Computed values

## BaGa3Si (space group I4mm)
PET-MAD-S 1.6 (machine-learned potential) results
bulk modulus: 53 GPa

## TiWCoCu (space group Pmmm)
DFT (PBEsol) results
bulk modulus: 220 GPa